Crystal & Symmetry & Theory & Plasma frequency [eV] & Rms Fermi velocity [×10⁵ m/s] & Resistivity times mean free path [×10⁻¹⁶ Ω m²] & Lowest plasma frequency [eV] & Highest plasma frequency [eV] & Resistivity times mean free path along best axis [×10⁻¹⁶ Ω m²] \\
\hline
Cu3Ag & C2/m, no. 12 & r2SCAN & 8.33 & 11.2 & 8.13 & 8.17 & 8.41 & 7.77 \\